Simulation summary

zincite (ZnO), Au_Zn center, charge 0, spin 1/2, about Cs symmetry, nucleus: Zn with 4 O at 1.95 to 2.02 Å, 2.97 Å from the atom with the most spin, mean of 2 alike
functional: PBEsol on HSE06 geometries
remark: the isotropic part lacks core polarization
⁶⁷Zn Fermi contact parameter a: -3.87 MHz
⁶⁷Zn dipolar hyperfine coupling T (A∥ = a_iso + 2T): -0.72 MHz

InGaZnO4 (No. 10), O_i–Sn_Ga complex, Ga and Zn ordered in rows, charge 0, spin 1/2, about C1 symmetry, nucleus: Zn with 5 O at 1.94 to 2.14 Å, 2.14 Å from the atom with the most spin, mean of 2 alike
functional: hybrid DFT (HSE06)
remark: this charge is never the stable one; the isotropic part lacks core polarization
⁶⁷Zn Fermi contact parameter a: -24.5 MHz
⁶⁷Zn dipolar hyperfine coupling T (A∥ = a_iso + 2T): 0.81 MHz